DFT results

formula, space group, case, method, remark, result, measured
chalcopyrite CuGaSe2, I-42d, "Mo substituting for Ga, 25% Mo", HSE06, -, calculated widest gap near the Fermi level 0.550 eV; calculated gap between filled and empty levels 0.550 eV; net spin moment of the cell 1 μB; largest spin moment on one atom 0.834 μB, "undoped CuGaSe2 (chalcopyrite, I-42d): band gap 1.68 eV (300 K)"
intermetallic NbAu2, No. 191, "zinc on the gold site (ZnAu), 1 in 18", PBEsol, -, substitution energy 0.0 eV, -
intermetallic Ni3Al8, No. 12, -, OFR2, -, density of states within about 0.4 eV of the Fermi level 0.484 states/eV per atom, -
intermetallic YMn2Ga4, No. 139, -, HSEsol, -, density of states within about 0.2 eV of the Fermi level 0.386 states/eV per atom; spin polarisation near the Fermi level -5.62 %; largest spin moment on one atom 3.947 μB, -
Hf6CN2, No. 162, "neutral hydrogen in an interstitial position (H_i), 27-atom cell", MVS, -, density of states within about 0.4 eV of the Fermi level 0.542 states/eV per atom, -
CsSbF4, C2, "(100) surface, 11.3 Å film", HSE06, -, calculated smallest direct gap 5.745 eV, -
intermetallic LaYAu4, -, "(101) thin film, about 10 Å thick, with Cu for the outermost Au", HSEsol+SOC, -, density of states within about 0.2 eV of the Fermi level 0.503 states/eV per atom, -
silver indium selenide, No. 33, -, WC, doubtful: it includes the strain energy of another functional's geometry, formation energy -0.3 eV/atom, AgInSe2 (I-42d): formation enthalpy -241.8 kJ/mol
ζ′-Au5Sn, -, "rhenium substituting for tin, sublattice concentration 1/4", PBEsol, doubtful, substitution energy 3.0 eV, -
intermetallic V4Pt5Au, No. 123, -, PET-OMAD-S (machine-learned potential), -, bulk modulus 240 GPa, -
scandium gallium magnesium oxide ScGaMgO4, No. 160, "lithium on the magnesium site (LiMg), 1 in 4", PBE0, -, calculated gap between filled and empty levels 0.000 eV; net spin moment of the cell 1 μB; largest spin moment on one atom 0.235 μB, -
intermetallic Mg2PdBi (110) surface, No. 123, 7.0 Å film, LDA, doubtful: it includes the strain energy of another functional's geometry, surface energy 0.7 J/m2, -
Cd3S2Te (100) surface, No. 44, 4.3 Å film, EV93, -, ionization potential 5.4 eV, -
calcium rhodium silicide CaRhSi, No. 129, "(100) facet, 10.2 Å film", rev-vdW-DF2, -, density of states within about 0.2 eV of the Fermi level 0.599 states/eV per atom, -
Ti2Sn, -, "(10-10) film, about 8 Å thick, with Pb for the outermost Sn", PBEsol, -, mean distance to the nearest neighbour 2.692 Å; height between the outermost atoms 7.363 Å; distance from a replaced site to the nearest atom of the rest of the film 2.806 Å, -
A15 niobium-germanium, No. 223, "tin on the germanium site (SnGe), 1 in 8", r²SCAN, -, density of states within about 0.4 eV of the Fermi level 1.041 states/eV per atom, -
In6Al2P7Sb, No. 160, "tin on the indium site (SnIn) (site 2 of 6), 1 in 18", r²SCAN, -, calculated gap between filled and empty levels 0.000 eV, -
intermetallic ZrIr4Sn6, -, "(001) thin film, about 10 Å thick (on the ordered crystal's own axes)", OFR2, -, density of states within about 0.2 eV of the Fermi level 0.489 states/eV per atom, -
intermetallic TiTa2Fe3, No. 123, "neutral missing titanium atom (VTi), 24-atom cell, from the pure elements", r²SCAN, doubtful, formation energy 4.3 eV, -
intermetallic Pd3CuGa2 (010) surface, No. 72, 13.1 Å film, HSE06, doubtful: it includes the strain energy of another functional's geometry, surface energy 1.1 J/m2, -
titanium tantalum aluminum carbide TiTaAlC, No. 187, -, PBEsol, -, density of states within about 0.4 eV of the Fermi level 0.337 states/eV per atom, -
intermetallic Sr2NiPt5Ga8, No. 139, close pair, HISS, doubtful: it includes the strain energy of another functional's geometry, interaction energy of the pair (negative for attraction) 0.148 eV, -
Ti6Ta2Mo, P-3, "(0001) surface, 11.2 Å film", HSE06, -, work function 3.4 eV, -
zirconium tantalum carbide Zr2Ta3C5, No. 166, "oxygen on the carbon site (OC) (site 3 of 3), 20% O", PBEsol, -, density of states within about 0.4 eV of the Fermi level 0.379 states/eV per atom, -
hafnium tin telluride HfSnTe2, No. 99, -, r²SCAN, -, density of states within about 0.4 eV of the Fermi level 0.620 states/eV per atom, -
intermetallic Ta5W4Zn, -, "(101) thin film, about 13 Å thick ({510} on the underlying cubic axes), with Hf for the outermost Ta", HSE06, -, density of states within about 0.2 eV of the Fermi level 0.558 states/eV per atom, -
copper(I) dicyanamide, No. 63, "germanium on the nitrogen site (GeN) (next to 1 C), 1 in 24", HSE06+D3(BJ), -, calculated widest gap near the Fermi level 1.354 eV; calculated gap between filled and empty levels 1.354 eV; net spin moment of the cell 1 μB; largest spin moment on one atom 0.089 μB, -
platinum gold telluride Pt2AuTe3, No. 164, -, HSE06, doubtful: it includes the strain energy of another functional's geometry, formation energy -0.4 eV/atom, -
Ca5AuSi2, Fmmm, "Al substituting for Si, 1 in 8", HSE06, -, density of states within about 0.4 eV of the Fermi level 0.470 states/eV per atom, -
strontium magnesium hydride SrMg2H6, No. 123, "gold on the magnesium site (AuMg), 1 in 8", LDA, doubtful: it includes the strain energy of another functional's geometry, substitution energy 2.5 eV, -
HfSb, P213, "Ti substituting for Hf, 1 in 16", r²SCAN, -, substitution energy 0.2 eV, -
CaOBr, C2/m, "sheet, 1 layer", LDA, -, ionization potential 8.0 eV, -